DFT results

Within MACE-MPA-0 (machine-learned potential), orthorhombic ZnGeN2 in Pna21 (-2% biaxial strain in the (001) plane) is found to have an elastic strain energy of 12.08 meV per atom and a mean in-plane stress (negative in compression) of -8.401 GPa.
An ultrathin sheet of Sn3PbO4 (+1.6% uniaxial strain in its plane, at right angles to a shortest lattice vector, other dimensions held) was studied in DFT (PBEsol), where its elastic strain energy equals 2.038 meV per atom and its in-plane uniaxial stress (+ tensile, − compressive) equals 1.119 N/m.
Ga3AlSb3As in Amm2 (-1.2% biaxial strain in the (001) plane) was studied in CHGNet 0.3.0 (machine-learned potential), where its elastic strain energy equals 0.686 meV per atom and its mean in-plane stress (negative in compression) equals -0.313 GPa.
CoAgCuPd in P3m1 (+2.4% biaxial strain in the (0001) plane, other dimensions held) was studied in EAM (force field), where its elastic strain energy equals 13.98 meV per atom and its mean in-plane stress (negative in compression) equals 5.602 GPa.
Within DFT (PBE), zinkosite (ZnSO4) (-2% biaxial strain in the (100) plane) is found to have an elastic strain energy of 3.715 meV per atom and a mean in-plane stress (negative in compression) of -2.165 GPa.
Within DFT (PBEsol), Al2NP in R3m (+3% biaxial strain in the (0001) plane, other dimensions held) is found to have an elastic strain energy of 18.90 meV per atom and a mean in-plane stress (negative in compression) of 6.654 GPa.
SnSi9C2 in Cm (-2% uniaxial strain along [010]) was studied in DFT-LDA (remark: doubtful), where its elastic strain energy equals 3.691 meV per atom.
ilmenite-type MgSiO3 (-1.5% biaxial strain in the (0001) plane) was studied in rigid-ion Morse (force field), where its elastic strain energy equals 6.511 meV per atom and its mean in-plane stress (negative in compression) equals -7.749 GPa.
Within MACE-MPA-0 (machine-learned potential), Pb2NbRuO6 in P4/mmm (-2.25% biaxial strain in the (001) plane, other dimensions held) is found to have an elastic strain energy of 17.32 meV per atom and a mean in-plane stress (negative in compression) of -9.720 GPa.
LaIrSi3 in I4mm (-2% biaxial strain in the (001) plane) was studied in PET-OMat-S (machine-learned potential), where its elastic strain energy equals 9.856 meV per atom and its mean in-plane stress (negative in compression) equals -4.514 GPa.
La2PbS4 in I-42d (+1.5% uniaxial strain along [110]) was studied in PET-MAD-S 1.6+D3(BJ) (machine-learned potential), where its elastic strain energy equals 0.970 meV per atom and its uniaxial stress (+ tensile, − compressive) equals 0.754 GPa.
Within r2SCAN meta-GGA, an ultrathin sheet of BiSbSe3 (+2% biaxial strain in its plane) is found to have an elastic strain energy of 6.356 meV per atom and an average in-plane stress σ2D (+ tensile, − compressive) of 1.764 N/m.
14H-SiC (+1.6% biaxial strain in the (0001) plane) was studied in DFT (PBEsol) (remark: doubtful), where its elastic strain energy equals 8.709 meV per atom.
Within rev-vdW-DF2, WMoSe2Te2 in P-6m2 (-2.4% biaxial strain in the (0001) plane) (remark: doubtful) is found to have an elastic strain energy of 16.17 meV per atom.
PbSnO2 in R3m (+3% biaxial strain in the (0001) plane) was studied in DFT-LDA, where its elastic strain energy equals 10.88 meV per atom and its mean in-plane stress (negative in compression) equals 3.051 GPa.
Within DFT (PBEsol), YInF6 in P4/mmm (-1.5% biaxial strain in the (110) plane) is found to have an elastic strain energy of 3.668 meV per atom and a mean in-plane stress (negative in compression) of -2.099 GPa.
Within MACE-MPA-0 (machine-learned potential), TiVO4 in Cm (+2% uniaxial strain along [010]) is found to have an elastic strain energy of 2.435 meV per atom and a uniaxial stress (+ tensile, − compressive) of 3.215 GPa.
TaNb2MoCo8 in R3m (-1% biaxial strain in the (0001) plane) was studied in MACE-MPA-0 (machine-learned potential), where its elastic strain energy equals 2.862 meV per atom and its mean in-plane stress (negative in compression) equals -3.667 GPa.
In6Ga2Te3Se5 in Pm (-1% biaxial strain in the (001) plane) was studied in r2SCAN+D3(BJ), where its elastic strain energy equals 1.688 meV per atom and its mean in-plane stress (negative in compression) equals -0.850 GPa.
Within PET-OMAD-S (machine-learned potential), wurtzite CdS in P63mc (+2.4% uniaxial strain along [0001], other dimensions held) is found to have an elastic strain energy of 4.172 meV per atom and a uniaxial stress (+ tensile, − compressive) of 2.216 GPa.
Y4CdAs4S in R3m (+1% uniaxial strain along [0001]) was studied in PET-OMat-S (machine-learned potential), where its elastic strain energy equals 0.353 meV per atom and its uniaxial stress (+ tensile, − compressive) equals 0.354 GPa.
Within SevenNet-l3i5 (machine-learned potential), TiCrO3 in R32 (+2% biaxial strain in the (0001) plane) is found to have an elastic strain energy of 6.364 meV per atom and a mean in-plane stress (negative in compression) of 4.723 GPa.
Ge2Au2Te5 in P-3m1 (-1.6% uniaxial strain along [1-100]) was studied in rev-vdW-DF2, where its elastic strain energy equals 1.239 meV per atom and its uniaxial stress (+ tensile, − compressive) equals -0.978 GPa.
Within DFT (PBE), SiSn in Imm2 (-1.2% biaxial strain in the (001) plane) is found to have an elastic strain energy of 2.508 meV per atom and a mean in-plane stress (negative in compression) of -1.207 GPa.
An ultrathin sheet of CdZnCl4 (+1.2% biaxial strain in its plane) was studied in MACE-MPA-0 (machine-learned potential), where its elastic strain energy equals 1.583 meV per atom and its average in-plane stress σ2D (+ tensile, − compressive) equals 0.493 N/m.
Within SevenNet-l3i5 (machine-learned potential), Al2S3 in R-3c (+1% biaxial strain in the (0001) plane) is found to have an elastic strain energy of 2.158 meV per atom and a mean in-plane stress (negative in compression) of 1.943 GPa.
ScAl2GaO6 in R3 (+3.38% shear strain between [1-100] and [0001]) was studied in MACE-MPA-0 (machine-learned potential), where its elastic strain energy equals 3.136 meV per atom and its shear stress equals 3.015 GPa.
Y2Sc2InN5 in I4/mmm (-0.5% biaxial strain in the (001) plane) was studied in DFT (PBE), where its elastic strain energy equals 0.799 meV per atom and its mean in-plane stress (negative in compression) equals -1.800 GPa.
Within PET-OMAD-S (machine-learned potential), Li3Ag3Sn2 in Pmm2 (+2% biaxial strain in the (001) plane, other dimensions held) is found to have an elastic strain energy of 6.205 meV per atom and a mean in-plane stress (negative in compression) of 2.615 GPa.
wurtzite AlN in P63mc (+2.4% uniaxial strain along [0001], other dimensions held) was studied in PBE+D3(BJ), where its elastic strain energy equals 6.699 meV per atom and its uniaxial stress (+ tensile, − compressive) equals 8.501 GPa.
Within PET-MAD-S 1.6+D3(BJ) (machine-learned potential), ScAlN2 in P4/mmm (+1.5% biaxial strain in the (100) plane) is found to have an elastic strain energy of 7.341 meV per atom and a mean in-plane stress (negative in compression) of 7.801 GPa.
MgCdSn2O6 in R3 (+3.6% shear strain between [11-20] and [0001]) was studied in DFT (PBE), where its elastic strain energy equals 2.205 meV per atom and its shear stress equals 1.534 GPa.